Calculated properties

1. Y2HfN3 [Immm], O interstitial defect: DFT-r2SCAN binding energy of one added O atom 2.01 eV, volume that one added O atom takes up 14.5 Å³, change of the cell's net moment with one O atom added 0.00 μB
2. MgPd14Sn [P4/mmm]: DFT-r2SCAN formation energy -0.26 eV per atom
3. D88 Zr5Si3: r2SCAN+rVV10 density 5.85 g/cm³, energy above competing phases 24 meV/atom, cohesive energy 6.41 eV/atom, states at Fermi level 0.36 per eV per atom [measured: density = 5.99 g/cm³]
4. Zn2PN3 [Cmc21]: r2SCAN, without spin-orbit coupling, over all directions mean electron effective mass 0.34 electron masses
5. SrCa7Zr12O32 [Cm]: DFT-r2SCAN bulk modulus 121 GPa
6. Cd12Zn3SnS16 [I-43m], no spin: r2SCANh formation energy -0.81 eV per atom
7. SrMg(CO3)2 [R-3]: DFT-r2SCAN elongation of the equilibrium shape 1, flatness of the equilibrium shape 1.356, share of the equilibrium shape on its main form of face 85 %, mean surface energy of the equilibrium shape 0.53 J/m², formation energy of a 5 nm particle -2.274 eV per atom, sphericity of the equilibrium shape 0.85
8. Sr3MgSn3(001) surface [Pmmn]: DFT-r2SCAN (remark: on the second side of (001), N next to Sr, H to Sn and Sr) barrier to splitting gaseous NH3 in r2SCAN 0.41 eV, barrier to splitting adsorbed NH3 in r2SCAN 1.11 eV, transition-state energy for splitting NH3 in r2SCAN 0.408 eV
9. Sr7W16SbO48 [P1]: r2SCAN+U formation energy -2.38 eV per atom
10. Mn3Nb6O11 [P-3m1]: r2SCAN+U density 6.08 g/cm³, energy above competing phases -39 meV/atom
11. Cd4TeSeS2(110) surface [I-42m]: r2SCAN+rVV10 surface energy 0.47 J/m²
12. TlSe-type InGaTe2 [I4/mcm]: DFT-HSE06 theoretical band gap 0.22 eV
13. Ca2Pt2Zn [Immm]: DFT-r2SCAN density 8.53 g/cm³, energy above competing phases -29 meV/atom, cohesive energy 4.35 eV/atom, states at Fermi level 0.40 per eV per atom
14. HoCuTeS [P3m1]: r2SCAN+rVV10 density 6.76 g/cm³, energy above competing phases 64 meV/atom
15. Pd15PtBi4 [P4/mmm], (001) surface: DFT-r2SCAN surface energy 1.06 J/m²
16. Ba3SnO4 [Pmn2_1]: DFT-r2SCAN density 6.10 g/cm³, energy above competing phases 74 meV/atom, cohesive energy 5.05 eV/atom